DFT results

With r2SCAN meta-GGA, we obtain for Ga substituting for Sn (site 2 of 4) in Sn5GeSi10 (P2) (1 in 10) a substitution energy E_sub of -0.10 eV.
Calculations on the Cd_Ga defect in Cu2InGaSe4 (I-4) (1 in 4) with DFT (PBEsol) yield a substitution energy E_sub of 0.50 eV.
Calculations on the Ni_Cu defect in WMoCuAl5 (P4/mmm) (1 in 4) with optB88-vdW (remark: doubtful: it includes the strain energy of another functional's geometry) yield a substitution energy E_sub of 0.10 eV.
Calculations on the Sb_Pb defect in A15 Nb3Pb (1 in 8) with MACE-MPA-0 (machine-learned potential) yield a substitution energy E_sub of -1.69 eV.
With PET-OMat-S (machine-learned potential), we obtain for the P_S defect (next to 2 Nb and 1 Ti) in TiNbS4 (Cmmm) (1 in 16) a substitution energy E_sub of 1.24 eV.
Calculations on Si substituting for P in CuAu-ordered Ga2PAs (P-4m2) (1 in 8) with MACE-MPA-0 (machine-learned potential) yield a substitution energy E_sub of 1.17 eV.
Calculations on the Sn_Si defect in WGeSi (Cmcm) (1 in 12) with r2SCAN meta-GGA (remark: doubtful: it includes the strain energy of another functional's geometry) yield a substitution energy E_sub of 1.81 eV.
With PW91, we obtain for Te substituting for P (next to 3 Al and 1 Ga) in GaAlP2 (R3m) (under +4.5% of biaxial strain in the (0001) plane ({111} on the underlying cubic axes), 1 in 14) (remark: doubtful: it includes the strain energy of another functional's geometry) a substitution energy E_sub of 1.27 eV.